compound & system & functional & remark & classical hole trapping barrier from configuration-coordinate potential energy curves, defect charge +3 before capture [eV] \\
\hline
monoclinic HfO2 & carbon in an interstitial position (C_i), spin-polarized, total moment 0 μB at charge state +4 and 1 μB at charge state +3, not the lowest-energy structure but a metastable one at charge state +3 & r2SCAN & one charge is never the lowest (negative U); the host also self-traps holes; such barriers missed their lab check, and real ones can be far lower & 1.38 \\